First-principles data

orthorhombic Ru₂PtPdNi₄ (Pmm2, orthorhombic), in the unit cell of Fe₂PtPdNi₄ | optB88-vdW+SOC | calculated bandgap 0.00 eV
tetragonal MgCu₂SiS₄ (I4̄2m, tetragonal) | PET-OMat-S (machine-learned potential) | elastic stiffness c44 41.15 GPa | Poisson's ratio (Voigt–Reuss–Hill average) 0.327 | longitudinal sound velocity v_l (polycrystalline) 5.845 km/s | polycrystalline transverse sound velocity 2.963 km/s | Debye temperature from elastic wave velocities 371.1 K